{"formula": "In2AlGaP3As", "sg": "Cm", "xc": "r²SCAN+SOC", "energy of mixing from In2Ga2P3As and In2Al2P3As in the Cmm2 structure [meV/atom]": 1.030}